{"compound": "dried amorphous SiO2, with strained, exposed Si and 1.4 free OH per nm²", "system": "reaction O-H* + WF6 → O-WF5* + HF (first ligand exchange), 1.45 nm² supercell", "method": "transition-state theory on rev-vdW-DF2//r2SCAN+rVV10", "remark": "r2SCAN+rVV10 missed its lab check on barriers; may bind too strongly, as part of the slab is held; one patch of a glass that a learned potential made", "log10 of the rate constant of crossing the barrier in s⁻¹ (from the adsorbed state, 100 °C)": 2.1, "log10 of the rate constant of crossing the barrier in s⁻¹ (from the adsorbed state, 200 °C)": 4.1, "log10 of the rate constant of crossing the barrier in s⁻¹ (from the adsorbed state, 300 °C)": 5.5, "log10 of the rate constant of crossing the barrier in s⁻¹ (from the adsorbed state, 400 °C)": 6.4}